{"formula": "WIr2Co", "sg": "Ama2, No. 40", "xc": "MACE-MPA-0 (machine-learned potential)", "shear modulus (VRH average) [GPa]": 185.1, "VRH-averaged elastic modulus E [GPa]": 473.3, "relative energy vs. the Amm2 polymorph [meV/atom]": 6.81, "ν (Hill average)": 0.279, "longitudinal acoustic velocity (polycrystalline average) [km s⁻¹]": 5.651, "speed of sound (shear waves, polycrystal) [km s⁻¹]": 3.131}
{"formula": "IrCo7", "sg": "Fm-3m", "xc": "MS-B86bl", "remark": "doubtful: it includes the strain energy of another functional's geometry", "formation energy from the elements [eV per atom]": -0.03}
{"formula": "NiCuAl3", "sg": "Imm2", "xc": "rSCAN", "density of states within about 0.2 eV of the Fermi energy [states/eV per atom]": 0.267}
{"formula": "Cs4Cu2PBi", "sg": "Amm2, No. 38", "xc": "MACE-MPA-0 (machine-learned potential)", "wavenumber of the lowest-lying optical phonon at the Brillouin zone centre (negative if imaginary) [1/cm]": 30.58}
{"formula": "Ta8In", "sg": "I4/mmm, No. 139", "xc": "MACE-MPA-0 (machine-learned potential)", "bulk modulus B0 [GPa]": 188}
{"formula": "MnHfSb2", "sg": "P-3m1, No. 164", "xc": "SCAN", "density of states within about 0.2 eV of the Fermi energy [states/eV per atom]": 0.381, "mean carrier speed at the Fermi energy [10⁵ m/s]": 6.274, "DOS spin polarization near EF [%]": -8.30, "largest atomic spin magnetic moment [Bohr magnetons]": 4.008}
{"formula": "MnNiGa4", "sg": "P4/mmm, No. 123", "xc": "PBEsol+DMFT", "largest long-lived d-shell local moment in the paramagnetic state [Bohr magnetons]": 2.734, "largest unscreened (instantaneous) d-shell local moment [Bohr magnetons]": 3.114}
{"formula": "Ce2CN2O2", "sg": "P-3m1, No. 164", "case": "on the lattice of Yb2CN2O2", "xc": "TASK", "density of states within about 0.2 eV of the Fermi energy [states/eV per atom]": 0.906, "DOS spin polarization near EF [%]": 100, "largest atomic spin magnetic moment [Bohr magnetons]": 0.886}